Calculated properties

formula  space group  case  theory  result
Au1 Mn3 Pd2  No. 123  recoil-free γ-ray resonance absorption by gold-197  DFT (r2SCAN)  quadrupole splitting (Au) -0.10 mm/s; field gradient Vzz (Au) -0.95 ×10²¹ V/m²; field gradient's asymmetry (Au) 0.00
Ag3 Au1 Ba2  No. 69  recoil-free γ-ray resonance absorption by gold-197  DFT (r2SCAN)  quadrupole splitting (Au) 2.36 mm/s; field gradient Vzz (Au) 22.3 ×10²¹ V/m²; field gradient's asymmetry (Au) 0.02
B2 Ir1 La2 N2 Ru1  No. 115  recoil-free γ-ray resonance absorption by iridium-193  DFT (r2SCAN)  quadrupole splitting (Ir) 6.22 mm/s; field gradient Vzz (Ir) 40.3 ×10²¹ V/m²; field gradient's asymmetry (Ir) 0.00
LaPdAu4  F-43m  197Au Mössbauer spectrum  DFT (r2SCAN)  quadrupole splitting (Au) -2.32 mm/s; field gradient Vzz (Au) -21.9 ×10²¹ V/m²; field gradient's asymmetry (Au) 0.00
Ag1 Au1 Te2  No. 71  recoil-free γ-ray resonance absorption by gold-197  r²SCAN+rVV10  quadrupole splitting (Au) 2.23 mm/s; field gradient Vzz (Au) 20.7 ×10²¹ V/m²; field gradient's asymmetry (Au) 0.31
Mg5Ir2Cu  Pbam  193Ir Mössbauer spectrum  DFT (r2SCAN)  quadrupole splitting (Ir) -0.23 mm/s; field gradient Vzz (Ir) -1.35 ×10²¹ V/m²; field gradient's asymmetry (Ir) 0.80
Ir2 La3 Rh1 Sn3  No. 189  recoil-free γ-ray resonance absorption by iridium-193  DFT (r2SCAN)  quadrupole splitting (Ir) 5.79 mm/s; field gradient Vzz (Ir) 37.6 ×10²¹ V/m²; field gradient's asymmetry (Ir) 0.00
SrYAuTe3  Cmcm  197Au Mössbauer spectrum  r²SCAN+rVV10  quadrupole splitting (Au) 0.73 mm/s; field gradient Vzz (Au) 6.38 ×10²¹ V/m²; field gradient's asymmetry (Au) 0.68
Pd4AuZn3  P4/mmm  197Au Mössbauer spectrum  DFT (r2SCAN)  quadrupole splitting (Au) -1.03 mm/s; field gradient Vzz (Au) -9.69 ×10²¹ V/m²; field gradient's asymmetry (Au) 0.00
Au2 Ca2 Pb1  No. 127  recoil-free γ-ray resonance absorption by gold-197  DFT (r2SCAN)  quadrupole splitting (Au) 2.55 mm/s; field gradient Vzz (Au) 23.8 ×10²¹ V/m²; field gradient's asymmetry (Au) 0.27
Au2 Ca5 Ir1  No. 55  recoil-free γ-ray resonance absorption by iridium-193  DFT (r2SCAN)  quadrupole splitting (Ir) -2.29 mm/s; field gradient Vzz (Ir) -14.7 ×10²¹ V/m²; field gradient's asymmetry (Ir) 0.26
Fe1 Ga3 Sn2 Y3  No. 189  recoil-free γ-ray resonance absorption by tin-119  DFT (r2SCAN)  quadrupole splitting (Sn) 1.32 mm/s; field gradient Vzz (Sn) -15.9 ×10²¹ V/m²; field gradient's asymmetry (Sn) 0.05
Ir2 Mg1 Y2  No. 15  recoil-free γ-ray resonance absorption by iridium-193  DFT (r2SCAN)  quadrupole splitting (Ir) -4.81 mm/s; field gradient Vzz (Ir) -31.0 ×10²¹ V/m²; field gradient's asymmetry (Ir) 0.21
In6 Ir1 Sb2  No. 189  recoil-free γ-ray resonance absorption by iridium-193  r²SCAN+rVV10  quadrupole splitting (Ir) 1.12 mm/s; field gradient Vzz (Ir) 7.25 ×10²¹ V/m²; field gradient's asymmetry (Ir) 0.00
In1 Ir1 Sr2  No. 38  recoil-free γ-ray resonance absorption by iridium-193  DFT (r2SCAN)  quadrupole splitting (Ir) 2.15 mm/s; field gradient Vzz (Ir) 12.4 ×10²¹ V/m²; field gradient's asymmetry (Ir) 0.89
Au1 N1 Nb2 Ti1  No. 123  recoil-free γ-ray resonance absorption by gold-197  DFT (r2SCAN)  quadrupole splitting (Au) -0.68 mm/s; field gradient Vzz (Au) -6.42 ×10²¹ V/m²; field gradient's asymmetry (Au) 0.00
Au2 Co4 Si7  No. 12  recoil-free γ-ray resonance absorption by gold-197  DFT (r2SCAN)  quadrupole splitting (Au) -3.78 mm/s; field gradient Vzz (Au) -31.7 ×10²¹ V/m²; field gradient's asymmetry (Au) 0.90
Ir2 S2 Y7  No. 44  recoil-free γ-ray resonance absorption by iridium-193  DFT (r2SCAN)  quadrupole splitting (Ir) -5.12 mm/s; field gradient Vzz (Ir) -30.3 ×10²¹ V/m²; field gradient's asymmetry (Ir) 0.77
Ir1 Mo1 Rh2  No. 40  recoil-free γ-ray resonance absorption by iridium-193  DFT (r2SCAN)  quadrupole splitting (Ir) -0.86 mm/s; field gradient Vzz (Ir) -5.49 ×10²¹ V/m²; field gradient's asymmetry (Ir) 0.31
Au2 Cu2 Mn1  No. 12  recoil-free γ-ray resonance absorption by gold-197  DFT (r2SCAN)  quadrupole splitting (Au) -0.68 mm/s; field gradient Vzz (Au) -6.46 ×10²¹ V/m²; field gradient's asymmetry (Au) 0.04
Ag1 Ir1 S2  No. 166  recoil-free γ-ray resonance absorption by iridium-193  DFT (r2SCAN)  quadrupole splitting (Ir) 2.14 mm/s; field gradient Vzz (Ir) 13.8 ×10²¹ V/m²; field gradient's asymmetry (Ir) 0.00
Au2 Cs2 S4 Sn1  No. 70  recoil-free γ-ray resonance absorption by gold-197  r²SCAN+rVV10  quadrupole splitting (Au) -5.82 mm/s; field gradient Vzz (Au) -53.8 ×10²¹ V/m²; field gradient's asymmetry (Au) 0.35
Ag2 In3 Ir1 Y3  No. 189  recoil-free γ-ray resonance absorption by iridium-193  DFT (r2SCAN)  quadrupole splitting (Ir) 2.18 mm/s; field gradient Vzz (Ir) 14.1 ×10²¹ V/m²; field gradient's asymmetry (Ir) 0.00
Al2 Ir3 Sr1  No. 191  recoil-free γ-ray resonance absorption by iridium-193  DFT (r2SCAN)  quadrupole splitting (Ir) -3.17 mm/s; field gradient Vzz (Ir) -19.9 ×10²¹ V/m²; field gradient's asymmetry (Ir) 0.44